First-principles data

gaseous SiH2(OiPr), name: dihydrido(isopropoxo)silicon by ωB97X-D3(BJ) → Hirshfeld charge on the Si atom 0.27 e, least positive Hirshfeld charge on one lone H on the central Si -0.08 e, most positive Hirshfeld charge on one lone H on the central Si -0.07 e, Hirshfeld charge on the isopropoxo ligand -0.11 e, Hirshfeld spin population on the Si atom 0.75, lowest Hirshfeld spin population on one lone H on the central Si 0.06
gaseous SiOF2⁻, doublet, anion of: difluorooxosilicon by ωB97X-D3(BJ) → Hirshfeld charge on the Si atom 0.17 e, Hirshfeld charge on the O atom -0.61 e, Hirshfeld charge on each F atom -0.28 e, Hirshfeld spin population on the Si atom 0.72, Hirshfeld spin population on the O atom 0.15, Hirshfeld spin population on each F atom 0.07
gaseous SiCl2(OH), name: dichloro(hydroxo)silicon by ωB97X-D3(BJ) → Hirshfeld charge on the Si atom 0.34 e, least positive Hirshfeld charge on one Cl atom -0.13 e, most positive Hirshfeld charge on one Cl atom -0.10 e, Hirshfeld charge on the hydroxo ligand -0.11 e, Hirshfeld spin population on the Si atom 0.68, lowest Hirshfeld spin population on one Cl atom 0.11
gaseous SiF3(O2CH)⁻, doublet, anion of: trifluoro(formato)silane by ωB97X-D3(BJ) → Hirshfeld charge on the Si atom 0.49 e, least positive Hirshfeld charge on one F atom -0.29 e, most positive Hirshfeld charge on one F atom -0.26 e, Hirshfeld charge on the formato ligand -0.68 e, Hirshfeld spin population on the Si atom 0.04, lowest Hirshfeld spin population on one F atom 0.00
gaseous Si(nPr)⁻, triplet, anion of: propylsilicon by ωB97X-D3(BJ) → Hirshfeld charge on the Si atom -0.59 e, Hirshfeld charge on the propyl ligand -0.41 e, Hirshfeld spin population on the Si atom 1.72, Hirshfeld spin population on the propyl ligand 0.29
gaseous Si(allyl)Me3⁺, doublet, cation of: (allyl)trimethylsilane by ωB97X-D3(BJ) → Hirshfeld charge on the Si atom 0.47 e, Hirshfeld charge on the allyl ligand 0.52 e, Hirshfeld charge on each methyl ligand 0.00 e, Hirshfeld spin population on the Si atom 0.10, Hirshfeld spin population on the allyl ligand 0.84, Hirshfeld spin population on each methyl ligand 0.01
gaseous SiCl2(NCMe)⁺, doublet, cation of: (acetonitrile)dichlorosilicon by ωB97X-D3(BJ) → Hirshfeld charge on the Si atom 0.47 e, Hirshfeld charge on each Cl atom 0.01 e, Hirshfeld charge on the acetonitrile ligand 0.52 e, Hirshfeld spin population on the Si atom 0.68, Hirshfeld spin population on each Cl atom 0.12, Hirshfeld spin population on the acetonitrile ligand 0.08
gaseous SiFBr3⁺, doublet, cation of: tribromofluorosilane by ωB97X-D3(BJ) → Hirshfeld charge on the Si atom 0.45 e, Hirshfeld charge on the F atom -0.13 e, least positive Hirshfeld charge on one Br atom 0.13 e, most positive Hirshfeld charge on one Br atom 0.28 e, Hirshfeld spin population on the Si atom 0.01, Hirshfeld spin population on the F atom 0.00
gaseous SiMe(OEt), name: ethoxo(methyl)silicon by ωB97X-D3(BJ) → Hirshfeld charge on the Si atom 0.23 e, Hirshfeld charge on the methyl ligand -0.10 e, Hirshfeld charge on the ethoxo ligand -0.13 e
gaseous SiCl2(py)⁺, doublet, cation of: dichloro(pyridine)silicon by ωB97X-D3(BJ) → Hirshfeld charge on the Si atom 0.41 e, Hirshfeld charge on each Cl atom -0.01 e, Hirshfeld charge on the pyridine ligand 0.60 e, Hirshfeld spin population on the Si atom 0.68, Hirshfeld spin population on each Cl atom 0.11, Hirshfeld spin population on the pyridine ligand 0.09
gaseous Si(NC4H8), name: (pyrrolidino)silicon by ωB97X-D3(BJ) → Hirshfeld charge on the Si atom 0.04 e, Hirshfeld charge on the pyrrolidino ligand -0.04 e, Hirshfeld spin population on the Si atom 0.88, Hirshfeld spin population on the pyrrolidino ligand 0.12
gaseous SiMe2(iBu)⁻, singlet, anion of: isobutyldimethylsilicon by ωB97X-D3(BJ) → Hirshfeld charge on the Si atom -0.14 e, Hirshfeld charge on each methyl ligand -0.26 e, Hirshfeld charge on the isobutyl ligand -0.33 e
gaseous SiPhF2⁺, singlet, cation of: difluoro(phenyl)silicon by ωB97X-D3(BJ) → Hirshfeld charge on the Si atom 0.86 e, Hirshfeld charge on the phenyl ligand 0.34 e, Hirshfeld charge on each F atom -0.10 e
gaseous SiCl, name: chlorosilylidyne radical by ωB97X-D3(BJ) → Hirshfeld charge on the Si atom 0.14 e, Hirshfeld charge on the Cl atom -0.14 e, Hirshfeld spin population on the Si atom 0.89, Hirshfeld spin population on the Cl atom 0.11
gaseous SiMe2(NEtMe)⁺, singlet, cation of: (ethylmethylamido)dimethylsilicon by ωB97X-D3(BJ) → Hirshfeld charge on the Si atom 0.64 e, Hirshfeld charge on each methyl ligand 0.08 e, Hirshfeld charge on the ethylmethylamido ligand 0.21 e
gaseous SiMe(OH)3⁺, doublet, cation of: trihydroxy(methyl)silane by ωB97X-D3(BJ) → Hirshfeld charge on the Si atom 0.70 e, Hirshfeld charge on the methyl ligand 0.33 e, Hirshfeld charge on each hydroxo ligand -0.01 e, Hirshfeld spin population on the Si atom 0.15, Hirshfeld spin population on the methyl ligand 0.67, Hirshfeld spin population on each hydroxo ligand 0.06
gaseous SiEtCl3, name: trichloro(ethyl)silane by ωB97X-D3(BJ) → Hirshfeld charge on the Si atom 0.36 e, Hirshfeld charge on the ethyl ligand -0.05 e, Hirshfeld charge on each Cl atom -0.10 e
gaseous Si(NH2)3, name: triamidosilicon by ωB97X-D3(BJ) → Hirshfeld charge on the Si atom 0.31 e, Hirshfeld charge on each amido ligand -0.10 e, Hirshfeld spin population on the Si atom 0.67, Hirshfeld spin population on each amido ligand 0.11
gaseous SiMe2(iPr)⁻, singlet, anion of: isopropyldimethylsilicon by ωB97X-D3(BJ) → Hirshfeld charge on the Si atom -0.15 e, Hirshfeld charge on each methyl ligand -0.26 e, Hirshfeld charge on the isopropyl ligand -0.33 e
gaseous SiH2(iBu), name: dihydrido(isobutyl)silicon by ωB97X-D3(BJ) → Hirshfeld charge on the Si atom 0.21 e, Hirshfeld charge on each lone H on the central Si -0.08 e, Hirshfeld charge on the isobutyl ligand -0.05 e, Hirshfeld spin population on the Si atom 0.80, Hirshfeld spin population on each lone H on the central Si 0.05, Hirshfeld spin population on the isobutyl ligand 0.11
gaseous SiH(OEt)2⁺, singlet, cation of: diethoxohydridosilicon by ωB97X-D3(BJ) → Hirshfeld charge on the Si atom 0.79 e, Hirshfeld charge on the lone H on the central Si 0.03 e, Hirshfeld charge on each ethoxo ligand 0.10 e
gaseous Si(NMe2)2(OH)⁻, singlet, anion of: bis(dimethylamido)(hydroxo)silicon by ωB97X-D3(BJ) → Hirshfeld charge on the Si atom -0.01 e, least positive Hirshfeld charge on one dimethylamido ligand -0.37 e, most positive Hirshfeld charge on one dimethylamido ligand -0.36 e, Hirshfeld charge on the hydroxo ligand -0.27 e
gaseous SiOF(OH)⁻, doublet, anion of: fluoro(hydroxo)oxosilicon by ωB97X-D3(BJ) → Hirshfeld charge on the Si atom 0.15 e, Hirshfeld charge on the lone O on the central Si -0.62 e, Hirshfeld charge on the F atom -0.28 e, Hirshfeld charge on the hydroxo ligand -0.25 e, Hirshfeld spin population on the Si atom 0.71, Hirshfeld spin population on the lone O on the central Si 0.14
gaseous SiMe2(OH), name: hydroxodimethylsilicon by ωB97X-D3(BJ) → Hirshfeld charge on the Si atom 0.32 e, least positive Hirshfeld charge on one methyl ligand -0.09 e, most positive Hirshfeld charge on one methyl ligand -0.08 e, Hirshfeld charge on the hydroxo ligand -0.15 e, Hirshfeld spin population on the Si atom 0.72, lowest Hirshfeld spin population on one methyl ligand 0.09